First-principles data

GGA-PBEsol gives a neutral Al monovacancy (V_Al) (2-fold site) in tetragonal RuAl5 in I4/mcm, no. 140 (24-atom cell) a D(E) averaged from about 0.4 eV below to about 0.4 eV above EF of 0.504 states/eV per atom.

HSE gives the tetragonal ZrV2Ga4 (101) surface in I4/mmm, no. 139 (12.0 Å film) a calculated Eg of 0.00 eV.

GGA-PBEsol gives the orthorhombic BiAsS3 (001) surface in Pnma, no. 62 (13.0 Å film) an E_surf of 0.17 J/m^2.

PET-OMat-S (machine-learned potential) gives monoclinic YCu3P2 in C2/m, no. 12 (remark: without LO-TO splitting) a highest optical phonon frequency at Γ of 336 1/cm.

MACE-MPA-0 (machine-learned potential) gives substitutional O on the N site (O_N) in beta-CuCNS in P63mc, no. 186 (1 in 8) an energy of substitution of -1.14 eV.

GGA-PBEsol predicts that N substituting for S (site 1 of 5) in HgZn6S5Se2 in Cm (1 in 15) (remark: doubtful: it relaxed to a cell whose proportions differ from the given one's by over 8%) has a calculated maximum bandgap in the neighbourhood of the Fermi energy of 0.686 eV and a calculated HOMO-LUMO gap of 0.000 eV.

r2SCAN+rVV10 predicts that Sb substituting for Ge in GeAs2Te4 in R-3m (1 in 4) has an energy of substitution of 0.45 eV.

r2SCAN+rVV10 predicts that the orthorhombic Nb2Ni2GeSi (010) surface in Pmc21, no. 26 (21.3 Å film) has an E_vac − EF of 4.24 eV.

HISS predicts that the tetragonal SrRuPF (100) surface in P4/nmm, no. 129 (8.0 Å film) has a calculated Eg of 0.00 eV.

HISS gives the (11-20) surface of MgCd2HgTe4 in R3m (11.5 Å film) a calculated Eg of 2.15 eV.

r²SCAN predicts that a neutral H interstitial defect (H_i) in trigonal RbPbSbCl6 in P312, no. 149 (27-atom cell) has a displacement d_max of the most displaced host atom of 1.617 Å.

LDA gives a neutral Te vacancy (site 2 of 3) in W3MoS5Te3 in Pm (24-atom cell, from the pure elements) (remark: doubtful: it includes the strain energy of another functional's geometry) an E_form of 2.52 eV.

HSE12s predicts that trigonal TaMoSiC3 in P3m1, no. 156 has a D(E) averaged from about 0.4 eV below to about 0.4 eV above EF of 0.352 states/eV per atom.

r²SCAN gives Fe substituting for Cu (11-fold site) in MgYSc2Cu4 in R-3m (1 in 16) an a of 4.560 Å, a cell parameter along the c axis of 23.18 Å, a mean distance between the dopant and its 11 nearest neighbours of 2.938 Å and a volume change per atom of -1.256 %.

vdW-DF3-opt2 gives the (10-11) surface of Pt3Pd2Zn4 in P-3m1 (10.1 Å film) a D(E) averaged from about 0.2 eV below to about 0.2 eV above EF of 0.358 states/eV per atom.

HISS gives monoclinic Hf3Ti2TaN6 in C2/m, no. 12 a calculated Eg of 0.00 eV.